crystal & symmetry & system & method & remark & axial ¹⁸³W hyperfine coupling b (A∥ = a + 2b) [MHz] \\
\hline
HfZrO4 & Pc & Al on Hf's site next to W on Hf's site, polar orthorhombic phase, Hf and Zr in alternate (001) planes, charge 0, spin 1/2, about C1 symmetry, nucleus: W with 7 O at 1.89 to 2.29 Å, part of the defect and with the most spin & HSE06 hybrid DFT & transition-metal guests' couplings missed their lab check; the orbital term is left out, and may be large; the isotropic part lacks core polarization; in a test radical the isotropic part was over 25% off the all-electron value & -35.7 \\